First-principles data

1T-tantalum diselenide (space group P-3m1, #164) / r²SCAN+D4 / energy barrier for interlayer sliding: 1.82 meV Å⁻² / energy barrier for interlayer sliding at the more resistant gap if two exist: 1.82 meV Å⁻²